DFT results

At the DFT-r2SCAN level, 6.9 C atoms per nm² between two CsCl-type NiAl(110) crystals (stacking from bottom to top, close-packed rows parallel) (remark: an idealized interface; a lower structure may exist) shows an average Bader charge per C atom in the interlayer of -1.07 e, a minimum C-Al distance of 2.05 Å and a minimum C-Ni distance of 1.96 Å.